First-principles data

At the rVV10 level, monoclinic Br6CoPt [C2/m] (FM ordering) shows a net moment of 0.38 μB/atom.